{"formula": "acid dissociation [Al(C6H5O2)(H2O)4]²⁺ ⇌ [Al(C6H4O2)(H2O)4]⁺ + H⁺ in water", "case": "ligand, in any protonation state: catecholate", "xc": "LC-ωPBE-D3(BJ)/SMD//B3LYP-D4 with no outer waters and a literature proton hydration energy", "remark": "the same calculation in ωB97M-V/SMD missed its lab check; the method's mean absolute error on like measurements is 4.1 log units", "dissociation constant (pKa, 25 °C)": -1.2}
{"formula": "the second transition state in the aqueous oxidation of the Si-H bond of SiH(SiH3)2-H (a cluster model of silicon) by H2O2", "case": "3 further explicit waters, etchant at 1 mol/L, multistep oxidation; at this point: H-O forms, Si-H breaks and O-O breaks", "xc": "ωB97M-V/SMD//B3LYP-D4", "Wiberg index of the scissile Si–H bond to the leaving group": 0.70, "net atomic charge of the silicon centre from intrinsic atomic orbitals [e]": 0.49, "charge of the departing H atom in the intrinsic atomic orbital basis [e]": -0.13}
{"formula": "gas-phase DI process e⁻ + SiCl3(OH) → 2e⁻ + SiCl3⁺ + OH", "xc": "ωB97M-V//ωB97X-D3(BJ)", "remark": "not checked against measurements", "thermodynamic threshold energy at 0 K [eV]": 13.31}
{"formula": "InGaZnO4 (indium gallium zinc oxide)", "sg": "P2/m", "case": "complex formed by a Zn monovacancy and Sn on the In site (V_Zn–Sn_In), Ga and Zn ordered in rows, charge 0, spin 1/2, on the In site with 6 O at a mean 2.19 Å, about C1 symmetry, nucleus: O with 1 Ga at 1.89 Å and 1 Zn at 1.99 Å, with the most spin", "xc": "DD-PBE0 on HSE06 geometries", "remark": "this charge is never the stable one", "isotropic ¹⁷O hyperfine constant A_iso [MHz]": -45.2, "anisotropic part b of the ¹⁷O hyperfine interaction (A∥ = a_iso + 2b) [MHz]": -128, "eQV_zz/h at the ¹⁷O nucleus [MHz]": -14.0, "spin density integrated over the atom's Voronoi cell [electrons]": 0.863}
{"formula": "IrIn3", "sg": "Pnma", "case": "r2SCAN-optimized geometry with lattice parameters c < a < b", "xc": "PBEsol", "average Fermi velocity [×10⁵ m/s]": 5.47}
{"formula": "CH4 adsorbed on amorphous SiO2 with 4.1 Si-CH3 per nm²", "case": "coverage 0.69 per nm², intact", "xc": "ωB97M-V//r2SCAN+rVV10", "remark": "not checked against measurements; one small patch, and a learned potential made the glass", "adsorption energy E_ads (negative = exothermic) [eV]": -0.22}
{"formula": "MoSi2 (moly disilicide)", "sg": "I4/mmm", "case": "C11b crystal held at P = −2 GPa (hydrostatic tension) and sheared along [1-11] on (110), stress and strain given as increments from the hydrostatic state, all other stress increments relaxed to zero", "xc": "PBEsol", "remark": "not checked against measurements", "ideal shear strength τ_max (first peak of true stress vs. strain) [GPa]": 28.8, "shear strain (engineering) at peak stress [%]": 24.5}
{"formula": "(0001)-oriented LaF3 surface", "case": "reaction La(acac)2* + F* + Hacac(g) → La(acac)3* + HF(g) at a top La atom (originally bonded to 9 F), 1.33 nm^2 surface supercell", "xc": "rev-vdW-DF2//r2SCAN+rVV10", "remark": "not checked against measurements; a state may be metastable", "ΔE_rxn for the ligand-uptake step [eV]": 0.57}